Computed values

V$_{2}$Pd$_{5}$Pt$_{5}$ [C2/m, No. 12] was studied in r2SCAN, where its V-3d N(E$_{F}$) per eV per V atom equals 1.56, its Pd-4d N(E$_{F}$) per eV per Pd atom equals 0.78 and its Pt-5d N(E$_{F}$) per eV per Pt atom equals 0.82.

Cs$_{3}$Rb$_{2}$CuSb$_{2}$ [R-3m, No. 166] was studied in r2SCAN with spin–orbit coupling, where its magnitude of the valence-band spin splitting equals 0.00 meV, its spin-splitting coefficient α$_{VB}$ equals 0.00 eV Å, its spin splitting of the conduction band equals 0.00 meV and its CB spin-splitting coefficient α equals 0.00 eV Å.

Within r2SCAN, K$_{2}$Bi(CO$_{3}$)(PO$_{4}$) [P2$_{1}$/m, No. 11] is found to have a NN C–O separation of 1.24 Å, a NN P–O separation of 1.52 Å, a NN Bi–O separation of 2.24 Å and a NN K–O separation of 2.63 Å.

SiSe [Cmc2$_{1}$, No. 36] was studied in r2SCAN+rVV10, where its effective electron mass in the c direction equals 0.20 m0, its electron effective mass along the a axis equals 0.59 m0 and its b-axis electron effective mass equals 2.0 m0.

MoMn$_{3}$Pt$_{12}$ [P4/mmm, No. 123] was studied in r2SCAN, where its (ρλ)_max (worst transport axis) equals 20.2 ×10⁻¹⁶ Ω m² and its transport spin polarization equals 14 %.

Within r2SCAN, ScRh2Sn [Fm-3m] is found to have a spontaneous magnetization of 0.13 T and a spin polarization at the Fermi level of 21 %.

Within r2SCAN+rVV10, HfZr2Bi3 [Cmcm] is found to have a (ρλ)_max (worst transport axis) of 39.1 ×10⁻¹⁶ Ω m².

Within r2SCAN, MnFe$_{5}$Pt$_{6}$ [Cmmm, No. 65] is found to have a V/N of 14.0 Å3/atom.

K2GeCl4F2 [C2/m] was studied in r2SCAN, where its Cl 3p PDOS per atom integrated over occupied states equals 5.5, its normalized first moment of the occupied Cl 3p projected density of states about the VBM equals -1.42 eV, its F 2p PDOS per atom integrated over occupied states equals 5.6 and its normalized first moment of the occupied F 2p projected density of states about the VBM equals -3.29 eV.

Within HSE06, Ga$_{3}$AlBr$_{6}$ [Cmc2$_{1}$, No. 36] is found to have a computed minimum vertical gap between the valence and conduction bands of 3.61 eV and a computed band gap including spin-orbit coupling of 3.47 eV.

When Co2TiO4 (spinel, Fd-3m) is measured, the longitudinal speed of sound is 6.97 km/s (polycrystal) and the transverse speed of sound is 3.56 km/s (polycrystal). inverse spinel Co$_{2}$TiO$_{4}$ [Imma, No. 74] was studied in r2SCAN+U, where its B/G ratio equals 2.81, its P-wave velocity V$_{P}$ equals 7.16 km s⁻¹, its transverse elastic wave velocity v$_{t}$ equals 3.52 km s⁻¹, its average sound speed v$_{avg}$ equals 3.95 km s⁻¹, its Debye characteristic temperature equals 532 K and its minimal lattice thermal conductivity (k$_{min}$) equals 1.6 W/m·K.

ZrWSi [Pnma, No. 62] was studied in r2SCAN, where its Zr-4d N(E$_{F}$) per eV per Zr atom equals 0.47, its W-5d N(E$_{F}$) per eV per W atom equals 0.48 and its Si-3p N(E$_{F}$) per eV per Si atom equals 0.078.

PbMgF$_{6}$ [R-3, No. 148] was studied in r2SCAN, where its stiffness coefficient c$_{11}$ equals 48.7 GPa, its stiffness coefficient c$_{12}$ equals -9.4 GPa, its stiffness coefficient c$_{13}$ equals 23.5 GPa, its stiffness coefficient c$_{33}$ equals 78.2 GPa, its stiffness coefficient c$_{44}$ equals 44.1 GPa and its stiffness coefficient c$_{14}$ equals -20.0 GPa.

PrIrIn5 [P4/mmm] was studied in r2SCAN, where its lightness (L*) equals 79, its CIELAB red-green coordinate a* equals 1, its b* coordinate in CIELAB colour space equals 1 and its C*$_{ab}$ equals 1.

Within r2SCAN, Hf$_{2}$TiRh$_{5}$ [Pbam, No. 55] is found to have an average Bader volume of Hf of 12.1 Å3, an average Bader volume of Ti of 9.1 Å3 and an average Bader volume of Rh of 18.1 Å3.

Within r2SCAN, YPt$_{2}$Sn$_{2}$ [P4/nmm, No. 129] is found to have an ε$_{1}$ at 633 nm of -4.7 and an ε$_{2}$ at 633 nm of 16.